Computed values

DD-PBE0 on HSE06 geometries gives the Nb_Zr–Sc_Zr pair in monoclinic zirconia [P2_1/c] (charge -1, spin 1/2, about C1 symmetry, nucleus: Zr with 7 O at 2.04 to 2.29 Å, 3.41 Å from the atom with the most spin) (remark: hardly checked against measurements for such a metal; the isotropic part lacks core polarization) an axial hyperfine parameter b of ⁹¹Zr (defined by A∥ = a + 2b) of 0.69 MHz.